Simulation summary

With r²SCAN, we obtain for a neutral tin-on-silicon antisite (SnSi) (site 9 of 10) in SnGe3Si10 in #160 (simulation box of 42 atoms) an average nearest-neighbor outward relaxation at the defect site of 0.170 angstrom and a maximum host-atom displacement of 0.176 angstrom. With r²SCAN, we obtain for a neutral aluminum vacancy (VAl) (14-fold site) in Al8Cu4Zr in #71 (simulation box of 26 atoms) an average nearest-neighbor outward relaxation at the defect site of -0.021 angstrom and a maximum host-atom displacement of 0.128 angstrom. Calculations on a neutral manganese-on-aluminum antisite (MnAl) in Al2Mn2YC in #123 (simulation box of 24 atoms) with r²SCAN yield an average nearest-neighbor outward relaxation at the defect site of 0.015 angstrom and a maximum host-atom displacement of 0.024 angstrom. With HSE06, we obtain for a neutral P-on-In antisite (site 2 of 2) in In2Al2PAs3 in P3m1 (32-atom cell) an average nearest-neighbor outward relaxation at the defect site of -0.046 angstrom and a maximum host-atom displacement of 0.148 angstrom. With r²SCAN, we obtain for a neutral iodine vacancy (VI) in CsICl6 in #166 (simulation box of 32 atoms) (remark: doubtful: the cell's symmetry or starting geometry may have kept it from a lower structure) an average nearest-neighbor outward relaxation at the defect site of -0.241 angstrom and a maximum host-atom displacement of 0.787 angstrom. Calculations on a neutral scandium vacancy (VSc) (3-fold site) in Sc3P2Bi in #194 (simulation box of 36 atoms) with r²SCAN yield an average nearest-neighbor outward relaxation at the defect site of 0.064 angstrom and a maximum host-atom displacement of 0.129 angstrom. With r²SCAN, we obtain for a neutral magnesium-on-silver antisite (MgAg) in AgLa5Mg4 in #123 (simulation box of 40 atoms) an average nearest-neighbor outward relaxation at the defect site of 0.085 angstrom and a maximum host-atom displacement of 0.117 angstrom. Calculations on a neutral cobalt vacancy (VCo) (site 1 of 5) in Co5Ir in #8 (simulation box of 36 atoms) with PBEsol yield an average nearest-neighbor outward relaxation at the defect site of -0.009 angstrom and a maximum host-atom displacement of 0.058 angstrom. Calculations on a neutral silver-on-palladium antisite (AgPd) in Ag4PdSr in #216 (simulation box of 24 atoms) with r²SCAN yield an average nearest-neighbor outward relaxation at the defect site of 0.016 angstrom and a maximum host-atom displacement of 0.042 angstrom. Calculations on a neutral scandium vacancy (VSc) (next to 3 As, 2 S and 1 Se) in Sc4As2SeS in #10 (simulation box of 32 atoms) with r²SCAN yield an average nearest-neighbor outward relaxation at the defect site of 0.022 angstrom and a maximum host-atom displacement of 0.097 angstrom. With PBEsol, we obtain for a neutral tellurium-on-mercury antisite (TeHg) (site 2 of 3) in Hg3Cd4Te7 in #44 (simulation box of 28 atoms) an average nearest-neighbor outward relaxation at the defect site of 0.139 angstrom and a maximum host-atom displacement of 0.798 angstrom. Calculations on a neutral antimony vacancy (VSb) in Al2Ga2P3Sb in #156 (simulation box of 32 atoms) with r²SCAN yield an average nearest-neighbor outward relaxation at the defect site of -0.166 angstrom and a maximum host-atom displacement of 0.597 angstrom. With r²SCAN, we obtain for a neutral oxygen vacancy (VO) (1-fold site) in Cu2RuO5 in #12 (simulation box of 32 atoms) an average nearest-neighbor outward relaxation at the defect site of 0.598 angstrom and a maximum host-atom displacement of 0.816 angstrom. With r²SCAN, we obtain for a neutral Na vacancy in Na2SrO2 in P-3m1 (45-atom cell) an average nearest-neighbor outward relaxation at the defect site of -0.019 angstrom and a maximum host-atom displacement of 0.270 angstrom. Calculations on a neutral sulfur vacancy (VS) (site 2 of 2) in ZrSSe in #31 (simulation box of 24 atoms) with r²SCAN+D3(BJ) yield an average nearest-neighbor outward relaxation at the defect site of 0.060 angstrom and a maximum host-atom displacement of 0.095 angstrom. Calculations on a neutral Cr-on-Cd antisite in CdCrF6 in R-3 (32-atom cell) with r²SCAN yield an average nearest-neighbor outward relaxation at the defect site of -0.292 angstrom and a maximum host-atom displacement of 0.352 angstrom. Calculations on a neutral tantalum-on-niobium antisite (TaNb) (site 2 of 2) in CrNb2Ta3C6 in #156 (simulation box of 48 atoms) with r²SCAN yield an average nearest-neighbor outward relaxation at the defect site of -0.015 angstrom and a maximum host-atom displacement of 0.017 angstrom. With r²SCAN, we obtain for a neutral Nb vacancy in Ta3NbP4 in Imm2 (32-atom cell) an average nearest-neighbor outward relaxation at the defect site of 0.004 angstrom and a maximum host-atom displacement of 0.080 angstrom. Calculations on a neutral germanium-on-tin antisite (GeSn) in SnGeSe3 in #14 (simulation box of 40 atoms) with r²SCAN+rVV10 yield an average nearest-neighbor outward relaxation at the defect site of -0.036 angstrom and a maximum host-atom displacement of 0.118 angstrom. Calculations on a neutral W-on-Se antisite (site 2 of 2) in NbW3S4Se4 in P-6m2 (36-atom cell) with r²SCAN+rVV10 yield an average nearest-neighbor outward relaxation at the defect site of -0.326 angstrom and a maximum host-atom displacement of 0.403 angstrom. Calculations on a neutral palladium-on-lanthanum antisite (PdLa) (8-fold site) in PdLa2Ge2 in #12 (simulation box of 30 atoms) with r²SCAN yield an average nearest-neighbor outward relaxation at the defect site of 0.004 angstrom and a maximum host-atom displacement of 0.246 angstrom. With HSE06, we obtain for a neutral oxygen vacancy (VO) (site 4 of 6) in LiH3Se2O6 in #7 (simulation box of 48 atoms) an average nearest-neighbor outward relaxation at the defect site of -0.640 angstrom and a maximum host-atom displacement of 0.853 angstrom. With r²SCAN, we obtain for a neutral lanthanum vacancy (VLa) (next to 1 Al and 6 Sn) in Sn3AlLa4 in #25 (simulation box of 32 atoms) an average nearest-neighbor outward relaxation at the defect site of 0.006 angstrom and a maximum host-atom displacement of 0.136 angstrom. With r²SCAN, we obtain for a neutral manganese vacancy (VMn) in RuMnCrSb in #216 (simulation box of 32 atoms) an average nearest-neighbor outward relaxation at the defect site of -0.038 angstrom and a maximum host-atom displacement of 0.178 angstrom. With r²SCAN, we obtain for a neutral Ir vacancy (site 2 of 3) in TaIr5 in Cmmm (36-atom cell) an average nearest-neighbor outward relaxation at the defect site of -0.009 angstrom and a maximum host-atom displacement of 0.065 angstrom. With PBEsol, we obtain for a neutral nickel vacancy (VNi) (next to 12 Al) in Al8Ni3 in #12 (simulation box of 33 atoms) an average nearest-neighbor outward relaxation at the defect site of 0.011 angstrom and a maximum host-atom displacement of 0.091 angstrom. Calculations on a neutral molybdenum vacancy (VMo) in C15 Mo2Hf (simulation box of 24 atoms) with r²SCAN yield an average nearest-neighbor outward relaxation at the defect site of -0.119 angstrom and a maximum host-atom displacement of 0.120 angstrom. With r²SCAN, we obtain for a neutral oxygen vacancy (VO) (4-fold site) in Hf2GaRbO6 in #123 (simulation box of 30 atoms) an average nearest-neighbor outward relaxation at the defect site of 0.200 angstrom and a maximum host-atom displacement of 0.880 angstrom. With r²SCAN, we obtain for a neutral copper vacancy (VCu) in Cu3Fr3As2 in #166 (simulation box of 32 atoms) an average nearest-neighbor outward relaxation at the defect site of -0.014 angstrom and a maximum host-atom displacement of 0.423 angstrom. With r²SCAN, we obtain for a neutral Ge vacancy (next to 4 Sn) in Si5Ge2Sn3 in Imm2 (30-atom cell) an average nearest-neighbor outward relaxation at the defect site of -0.331 angstrom and a maximum host-atom displacement of 0.412 angstrom. With HSE06, we obtain for a neutral Al vacancy (site 1 of 2) in YInAl2N4 in I-4 (40-atom cell) an average nearest-neighbor outward relaxation at the defect site of 0.283 angstrom and a maximum host-atom displacement of 0.323 angstrom. With r²SCAN, we obtain for a neutral cobalt vacancy (VCo) (next to 1 Co, 2 Fe, 7 Ni and 2 Pd) in Ni9PdCo3Fe3 in #6 (simulation box of 32 atoms) an average nearest-neighbor outward relaxation at the defect site of -0.023 angstrom and a maximum host-atom displacement of 0.142 angstrom.